Simulation summary

PET-OMat-S (machine-learned potential) run on Ti4Nb4Rh in I4/mmm, neutral Nb-on-Ti antisite, 27-atom cell, from the pure elements finished: defect formation energy = 0.03 eV
DFT-PBEsol run on yttrium silver aluminum germanide (Y3AgAl3Ge2) in P31m, trigonal, neutral V_{Y}, 27-atom cell, from the pure elements finished: defect formation energy = 2.76 eV
DFT-PBEsol run on Chevrel-phase SrMo6Se8, Cr_{Mo}, 1 in 12 finished: substitution energy = 0.34 eV
HSE06+D3 run on lead titanium ruthenium oxide (Pb2TiRuO6) in Pm, monoclinic finished: atomic volume = 13.7 Å^3/atom
DFT-PBEsol run on Ti5WRu4 intermetallic in P4/mmm, tetragonal finished: ΔE_f = -0.60 eV/atom
DFT-HSE06 run on Sr2Ag4ZnAl3 intermetallic in P-4m2, tetragonal, Tl_{Al} (4-fold site), 1 in 12 finished: density of states within about 0.4 eV of the Fermi energy = 0.456 states/eV per atom
PET-OMat-S+D3(BJ) (machine-learned potential) run on bismuth indium sulfide (BiIn3S6) in P21/m, monoclinic finished: lowest zone-centre optic mode frequency (negative when imaginary) = 30.90 1/cm
DFT-r2SCAN run on Mg3Pt2Au intermetallic in P4/mmm, tetragonal, neutral V_{Au}, 54-atom cell (remark: doubtful) finished: density of states within about 0.4 eV of the Fermi energy = 0.240 states/eV per atom
mBEEF run on NiAs-type AlP in P63/mmc, Au substituting for Al, 1 in 18 finished: density of states within about 0.4 eV of the Fermi energy = 0.180 states/eV per atom
r²SCAN+SOC run on Ru3PtGa4 intermetallic in R-3m, rhombohedral, Si_{Ga} (14-fold site), 1 in 16 finished: density of states within about 0.4 eV of the Fermi energy = 0.303 states/eV per atom
DFT-HSE06 run on K2TlVSe4 in I-42m, (001) surface, 15.3 Å film finished: ionization potential (IP) = 5.92 eV
TM run on CuCo2Sn2 in Pmma, Al substituting for Sn (6-fold site), 12.5% Al finished: density of states within about 0.4 eV of the Fermi energy = 0.647 states/eV per atom, spin polarization near E_F = -9.67 %, net spin magnetic moment per cell = 2.998 Bohr magnetons, max. atomic spin moment m_s = 0.560 Bohr magnetons
DFT-PBEsol run on calcium silver nitride (Ca6Ag16N) in Im-3m, cubic, neutral V_{Ag} (12-fold site), 46-atom cell, from the pure elements finished: defect formation energy = 1.01 eV
r²SCAN+rVV10 run on SnBiSbTe4 in P2/m, monoclinic, 2D sheet, 1 layer finished: ionization potential (IP) = 5.04 eV
MACE-MPA-0 (machine-learned potential) run on barium platinum silicide (BaPt4Si4) in I4/m, tetragonal, (100) surface, 12.7 Å film finished: surface energy per unit area = 1.17 J/m²
DFT (LDA) run on SnGe3S2Se2 in R3m, rhombohedral, (11-20) surface, 7.8 Å film finished: surface energy per unit area = 0.39 J/m²
DFT-PBEsol run on Cs4Sb2O5 in Cm, neutral Sb vacancy (site 2 of 2), 44-atom cell, from the pure elements finished: defect formation energy = 7.26 eV
N12 run on In4Ga3P3As4 in Cm, neutral P-on-Ga antisite (site 1 of 3), 42-atom cell (remark: doubtful) finished: net spin magnetic moment per cell = 0.168 Bohr magnetons, max. atomic spin moment m_s = 0.021 Bohr magnetons
DFT (LDA) run on Cr2Se2ClI in Pmm2, orthorhombic finished: max. atomic spin moment m_s = 2.996 Bohr magnetons
AM05 run on strontium rhodium bismuth antimonide (Sr2Rh4BiSb3) in C222, orthorhombic, As_{Sb} (5-fold site), 1 in 9 finished: density of states within about 0.4 eV of the Fermi energy = 0.663 states/eV per atom
DFT-r2SCAN run on MnFe3PtPd intermetallic in Pmm2, orthorhombic finished: magnetic moment per atom = 2.27 μB per atom
DFT (LDA) run on AgZn4 in C2/m, (001) surface, 11.6 Å film (remark: doubtful: it includes the strain energy of another functional's geometry) finished: surface energy per unit area = 1.74 J/m²
DFT-r2SCAN run on dinickel boride in Pnma, orthorhombic, (001) surface, 9.3 Å film finished: surface energy per unit area = 2.32 J/m²
PBEsol+SOC run on CoPdNi2 in P4/mmm, (110) surface, 9.1 Å film (remark: doubtful: it includes the strain energy of another functional's geometry) finished: surface energy per unit area = 2.30 J/m²